w-aluminium nitride, substitutional Be on the Al site, charge 0, spin 1/2, about C3v symmetry, nucleus: N with 4 Al at 1.89 to 1.90 Å, 2.88 Å from the atom with the most spin, mean of 3 alike
functional: DFT-HSE06
¹⁴N isotropic hyperfine coupling constant: 3.55 MHz
¹⁴N dipolar HFCC A_dip (A∥ = A_iso + 2A_dip): 2.45 MHz
CQ(¹⁴N): 0.18 MHz
nuclear quadrupole coupling asymmetry η: 0.43
Voronoi spin population of the atom: 0.042 electrons
atomic s spin population ρs (PAW sphere): 0.002 electrons

zinc-blende boron nitride, N antisite on the B site, charge -1, spin 1/2, about Cs symmetry, nucleus: N with 1 N at 1.43 Å and 3 B at 1.54 to 1.61 Å, 2.87 Å from the atom with the most spin, mean of 2 alike
functional: DD-PBE0 on HSE06 geometries
¹⁴N isotropic hyperfine coupling constant: 4.59 MHz
¹⁴N dipolar HFCC A_dip (A∥ = A_iso + 2A_dip): 2.97 MHz
CQ(¹⁴N): 3.76 MHz
Voronoi spin population of the atom: 0.040 electrons

wurtzite GaN (P63mc), Sr on Ga's site, charge +1, spin 1, about Cs symmetry, nucleus: N with 3 Ga at 1.96 to 1.99 Å and 1 Sr at 2.34 Å, with the most spin, mean of 2 alike
functional: PBEsol on HSE06 geometries
¹⁴N isotropic hyperfine coupling constant: 7.62 MHz
¹⁴N dipolar HFCC A_dip (A∥ = A_iso + 2A_dip): 11.1 MHz
CQ(¹⁴N): 1.07 MHz
Voronoi spin population of the atom: 0.474 electrons